DFT results

Calculations on Sr2Sn2As2P (C2/m, no. 12) with r2SCAN+rVV10 yield a computed band gap Eg of 0.0 eV.
Calculations on half-Heusler LiCdAs (F-43m) with DFT (r2SCAN) yield an average QTAIM charge of Li of 0.88 e, an average QTAIM charge of Cd of 0.44 e and an average QTAIM charge of As of -1.32 e.
With r2SCAN+rVV10, we obtain for Sc5Bi4Se (I4/mmm) a bulk modulus B of 69 GPa.
Calculations on CuCoTe4 (C2/m, no. 12) with DFT (r2SCAN) yield a width of the energy range where the principal components of Re ε differ in sign of 0.00 eV and an average interband ε₂ between 800 and 2500 nm of 41.
With DFT (r2SCAN), we obtain for Ni5Al3 (Pbam) a width of the energy range where the principal components of Re ε differ in sign of 0.00 eV and an average interband ε₂ between 800 and 2500 nm of 51.
With DFT (r2SCAN), we obtain for SrMgAg2Zn2 (P-3m1, no. 164) a wavelength at the reflectance minimum of 520 nm and a R at the reflectance dip of 52 %.
Calculations on HfTi2Fe3 (P4/mmm, no. 123) with DFT (r2SCAN) yield a Ti spin moment magnitude (with SOC) of 0.30 Bohr magnetons.
With DFT (r2SCAN), we obtain for VMnGa (P63/mmc, no. 194) an electron occupation of the 4p subshell per gallium atom of 2.8 and a Ga 4p-band center vs. EF (occupied states) of -3.28 eV.
With r2SCAN+rVV10, we obtain for PdNF (P-1) a plasma energy of 1.46 eV, a square root of the mean-square Fermi velocity of 1.90 ×10⁵ m/s, a bulk resistivity × electron mean free path of 51.4 ×10⁻¹⁶ Ω m², a ħω_p,min of 0.86 eV, a maximum plasma frequency of 2.02 eV and a ρλ product along the best axis of 31.3 ×10⁻¹⁶ Ω m².
Calculations on Fr2Na3Br5 (C2/m) with r2SCAN with spin–orbit coupling yield a VB spin splitting of 0.00 meV, a linear spin-splitting coefficient for holes of 0.00 eV Å, a conduction-electron spin splitting of 0.00 meV and a linear spin-splitting coefficient of the conduction band of 0.00 eV Å.
With DFT (r2SCAN), we obtain for MnFe4IrSi2 (P-4m2, no. 115) a real dielectric function ε1(633 nm) of 2.2 and an imaginary relative permittivity (2nk) at 633 nm of 22.
Calculations on LaRh2GeBi (P4/nmm, no. 129) with DFT (r2SCAN) yield a cell volume per atom of 21 Å^3/atom.
With DFT (r2SCAN), we obtain for YV2Pd9 (P4/mmm) a total magnetic moment per atom of 0.0 μB/atom.
Calculations on Ba2Ni7F18 (P-1, no. 2) with r2SCAN+U shifted to the HSE06 gap yield a photon energy hν at the 1 per micron onset of direct absorption of 6.26 eV, a computed absorption edge offset above Eg of 0.28 eV, a photon energy hν at the 10 per micron onset of direct absorption of 7.28 eV, a 589 nm absorption coefficient due to k-conserving transitions of 0.00 per μm and a limiting efficiency of a 0.5-micrometre-thick solar cell based on the direct absorption spectrum of 0.0 %.
With hybrid DFT (HSE06), we obtain for NaSr2PuTe4 (P2/m, no. 10) a computed band gap Eg of 1.6 eV.
With DFT (r2SCAN), we obtain for Rh2ZnB (R3m) an EFG Vzz (Zn) of -5.79 ×10²¹ V/m², a η of the EFG at Zn of 0.00, a Zn quadrupolar coupling magnitude of 17.1 MHz, a highest pure quadrupole resonance frequency of zinc of 5.13 MHz, an EFG Vzz (B) of -0.17 ×10²¹ V/m² and a η of the EFG at B of 0.00.